DFT results

formula	space group	theory	result	experimental value
MgCrO4	Cmcm	r²SCAN	crystal density 3.22 g/cm³; energy relative to the most stable decomposition products -82 meV atom⁻¹; crystal binding energy relative to isolated atoms 5.04 eV/atom	-
Ta$_7$AgBa$_8$O$_{16}$N$_8$	P4mm	r²SCAN	crystal density 8.34 g/cm³; energy relative to the most stable decomposition products 227 meV atom⁻¹; crystal binding energy relative to isolated atoms 6.30 eV/atom; electronic DOS g(E$_F$) 0.22 per eV per atom	-
Ni$_8$LaSrB$_2$	P6/mmm	LDA	crystal density 8.18 g/cm³; energy relative to the most stable decomposition products -14 meV atom⁻¹; electronic DOS g(E$_F$) 0.31 per eV per atom	-
CuNb3O8	P21/c	r2SCAN+rVV10	crystal density 5.69 g/cm³; energy relative to the most stable decomposition products 15 meV atom⁻¹; crystal binding energy relative to isolated atoms 6.53 eV/atom	-
Li$_{12}$K$_3$RbSi$_4$O$_{16}$	I4/m	GGA-PBEsol	crystal density 2.76 g/cm³	-
Ru$_6$Ta$_7$B$_8$	P6/m	r²SCAN	crystal density 13.34 g/cm³; energy relative to the most stable decomposition products -14 meV atom⁻¹; crystal binding energy relative to isolated atoms 7.52 eV/atom; electronic DOS g(E$_F$) 0.43 per eV per atom	-
CrSi$_{28}$C$_3$	I$\bar{4}$3m	B3LYP	crystal density 2.45 g/cm³; energy relative to the most stable decomposition products 258 meV atom⁻¹	-
Ti$_{15}$FeS$_{32}$	C2	r²SCAN	crystal density 3.17 g/cm³; energy relative to the most stable decomposition products 39 meV atom⁻¹; crystal binding energy relative to isolated atoms 4.93 eV/atom; electronic DOS g(E$_F$) 0.03 per eV per atom	-
Cu$_2$SrSb$_2$	I4/mmm	r²SCAN	crystal density 6.61 g/cm³; energy relative to the most stable decomposition products 49 meV atom⁻¹; crystal binding energy relative to isolated atoms 3.39 eV/atom; electronic DOS g(E$_F$) 0.35 per eV per atom	-
LaMnGe2	P21/m	r²SCAN	crystal density 6.57 g/cm³; energy relative to the most stable decomposition products 66 meV atom⁻¹; crystal binding energy relative to isolated atoms 4.36 eV/atom; electronic DOS g(E$_F$) 0.53 per eV per atom	-
InSbTe	Pnma	r2SCAN+rVV10	crystal density 6.03 g/cm³; energy relative to the most stable decomposition products -5 meV atom⁻¹; crystal binding energy relative to isolated atoms 2.95 eV/atom	-
Ru$_{32}$Mg$_{31}$SbP$_{32}$	Cm	GGA-PBEsol	crystal density 6.08 g/cm³; energy relative to the most stable decomposition products 17 meV atom⁻¹; electronic DOS g(E$_F$) 0.42 per eV per atom	-
V$_8$NbSc$_7$O$_{32}$	C2	r²SCAN	crystal density 4.44 g/cm³; energy relative to the most stable decomposition products 43 meV atom⁻¹; crystal binding energy relative to isolated atoms 6.45 eV/atom	-
CuAg$_2$PTe$_4$	I$\bar{4}$	r2SCAN+rVV10	crystal density 6.04 g/cm³; energy relative to the most stable decomposition products 88 meV atom⁻¹; crystal binding energy relative to isolated atoms 2.99 eV/atom	-
Ta$_2$CSe$_2$	P3m1	vdW-DF-cx	crystal density 10.48 g/cm³; energy relative to the most stable decomposition products -90 meV atom⁻¹; electronic DOS g(E$_F$) 0.02 per eV per atom	-
Ti$_2$BaAs$_2$O	P4/mmm	LDA	crystal density 5.90 g/cm³; electronic DOS g(E$_F$) 0.59 per eV per atom	-
AuV47N24	#8	r²SCAN	crystal density 6.47 g/cm³; energy relative to the most stable decomposition products 53 meV atom⁻¹; crystal binding energy relative to isolated atoms 5.73 eV/atom; electronic DOS g(E$_F$) 0.55 per eV per atom	-
Al$_4$ZnAs$_4$Se	R3m	r2SCAN+rVV10	crystal density 4.04 g/cm³; energy relative to the most stable decomposition products 3 meV atom⁻¹; crystal binding energy relative to isolated atoms 3.81 eV/atom	-
GaSe$_2$	P$\bar{1}$	r²SCAN	crystal density 4.62 g/cm³; energy relative to the most stable decomposition products 83 meV atom⁻¹; crystal binding energy relative to isolated atoms 3.13 eV/atom	-
HfZr2C2	C2/m	GGA-PBEsol	crystal density 8.49 g/cm³; energy relative to the most stable decomposition products 3 meV atom⁻¹; electronic DOS g(E$_F$) 0.38 per eV per atom	-
NiTe	R-3m	optB86b-vdW	crystal density 7.37 g/cm³; energy relative to the most stable decomposition products 25 meV atom⁻¹; electronic DOS g(E$_F$) 0.70 per eV per atom	NiTe (NiAs type, P63/mmc): density = 8.08 g/cm³ (powder, pycnometry)
Sc2ZrC2	R-3m	r²SCAN	crystal density 4.19 g/cm³; energy relative to the most stable decomposition products 8 meV atom⁻¹; crystal binding energy relative to isolated atoms 6.54 eV/atom; electronic DOS g(E$_F$) 0.41 per eV per atom	-
Co$_4$UB	P6/mmm	r²SCAN	crystal density 11.22 g/cm³; energy relative to the most stable decomposition products 12 meV atom⁻¹; crystal binding energy relative to isolated atoms 5.29 eV/atom; electronic DOS g(E$_F$) 1.02 per eV per atom	-
YPS	Pnma	r2SCAN+rVV10	crystal density 4.25 g/cm³; energy relative to the most stable decomposition products -61 meV atom⁻¹; crystal binding energy relative to isolated atoms 5.50 eV/atom	-
ordered Ga$_{0.5}$Al$_{0.5}$N	Pna2$_1$	r²SCAN	crystal density 4.76 g/cm³; energy relative to the most stable decomposition products 2 meV atom⁻¹; crystal binding energy relative to isolated atoms 5.14 eV/atom	-
Ti$_8$RhGa$_7$F$_{48}$	P$\bar{1}$	r2SCAN+U	crystal density 3.92 g/cm³; energy relative to the most stable decomposition products 35 meV atom⁻¹	-
Ag5Au2	C2/c	r²SCAN	crystal density 12.74 g/cm³; energy relative to the most stable decomposition products 10 meV atom⁻¹; crystal binding energy relative to isolated atoms 3.08 eV/atom; electronic DOS g(E$_F$) 0.27 per eV per atom	-
GaInAg$_2$Te$_2$Se$_2$	C2	r2SCAN+rVV10	crystal density 5.86 g/cm³; energy relative to the most stable decomposition products 24 meV atom⁻¹; crystal binding energy relative to isolated atoms 3.20 eV/atom	-
In$_2$HgSe$_3$	C2/m	r2SCAN+rVV10	crystal density 5.91 g/cm³; energy relative to the most stable decomposition products 56 meV atom⁻¹; crystal binding energy relative to isolated atoms 2.86 eV/atom	-
V$_3$GaO$_9$	C2/c	r2SCAN+U	crystal density 3.12 g/cm³; energy relative to the most stable decomposition products 7 meV atom⁻¹	-
SnMgTeO$_6$	P$\bar{3}$1c	r²SCAN	crystal density 5.77 g/cm³; energy relative to the most stable decomposition products 67 meV atom⁻¹; crystal binding energy relative to isolated atoms 4.46 eV/atom	-
VCu$_{15}$Lu$_{16}$O$_{48}$	P1	r2SCAN+U	crystal density 8.71 g/cm³; energy relative to the most stable decomposition products 81 meV atom⁻¹; electronic DOS g(E$_F$) 0.06 per eV per atom	-